## Ta$_3$Ge$_4$Si$_2$ (C222), (001) slab, 20.0 Å slab
DFT-LDA results
WF: 4.61 eV